4H-SiC(000-1):H (one H per top C atom) following adsorption of 24.4 O per square nanometre, removal of one surface atom as SiO(g), 0.98 nm² cell; RPBE//r2SCAN+rVV10 (remark: not checked against measurements; a rebuilt layer, which a real surface needn't reach; an upper bound; on the hexagonally stacked one of this polytype's two terraces); removal energy (at the easiest site found, with any ligands taken from the surface): 6.50 eV